According to r2SCAN on r2SCAN+rVV10 geometries, one Ne atom in ZnSnO3 in the amorphous state (at one cell's bottleneck, in a ring of 4 Sn, 1 Zn and 5 O atoms, centred 1.63 Å from the nearest atom of the undisturbed glass, closest contact Ne to O 2.20 Å) (remark: not checked against measurements; a learned potential made the glass; the energy may include a settling of the glass; a lower site may be missing) has an energy barrier for diffusion along the easiest path through the glass (highest point minus lowest-energy site) of 1.59 eV.

According to rev-vdW-DF2 on r2SCAN+rVV10 geometries, one triplet O2 molecule in Al3O3N in the amorphous state (single-cell bottleneck, center-to-nearest-atom distance 1.4 Å in the pristine glass, closest approach 2.03 Å between O and Al) (remark: not checked against measurements; a learned potential made the glass; bonds of the glass change; the search can miss sites where the gas takes an electron or reacts; for the intact gas, which may also react with the glass; the gas reacts beyond the saddle; the gas is partly an ion, which semilocal DFT favours; some of the gas's spin passes to the glass; another electronic state may be lower) has an energy barrier for diffusion along the easiest path through the glass (highest point minus lowest-energy site) of 2.92 eV.

According to rev-vdW-DF2 on r2SCAN+rVV10 geometries, one Ar atom in amorphous HfAl2O5 (at one cell's bottleneck, in a ring of 4 Al, 1 Hf and 5 O atoms, centred 1.84 Å from the nearest atom of the undisturbed glass, closest contact Ar to O 2.38 Å) (remark: not checked against measurements; a learned potential made the glass; counted from a lower form of the glass) has an energy barrier for diffusion along the easiest path through the glass (highest point minus lowest-energy site) of 2.77 eV.

At the PBE0-D3(BJ) on r2SCAN+rVV10 geometries level, one Ne atom in GeS2 in the amorphous state (remark: not checked against measurements; a learned potential made the glass; in some cells the top is approximate, as no saddle converged, or a lower site may be missing, or the barrier is only a lower bound for its path) shows a diffusion energy barrier ΔE_diff (top of the easiest pathway through the glass, with the lowest-energy site as zero), median value for 5 cells of 0.34 eV.

At the PBE0-D3(BJ) on r2SCAN+rVV10 geometries level, one HCl molecule in amorphous GeSe2 (remark: not checked against measurements; a learned potential made the glass; in some cells the gas only turns or shifts at the saddle, or the barrier is only a lower bound for its path, or a lower path may be missing, or counted from a lower form of the glass, or the top is approximate, as no saddle converged, or one of the path's saddles is unconfirmed, so the barrier may be too low) shows a diffusion energy barrier ΔE_diff (top of the easiest pathway through the glass, with the lowest-energy site as zero), median value for 5 cells of 0.88 eV.

At the rev-vdW-DF2 on r2SCAN+rVV10 geometries level, one Xe atom in amorphous TiSi2O6 (at one cell's bottleneck, in a ring of 4 Ti, 4 Si and 8 O atoms, centred 1.49 Å from the nearest atom of the undisturbed glass, closest contact Xe to O 2.76 Å) (remark: not checked against measurements; a learned potential made the glass; bonds of the glass change; counted from a lower form of the glass) shows an energy barrier for diffusion along the easiest path through the glass (highest point minus lowest-energy site) of 2.39 eV.